Calculations on Ag3Pd3Sn2 [#6] with DFT-PBEsol yield a mean distance from the Pd site to its first shell of neighbours of 2.864 Å.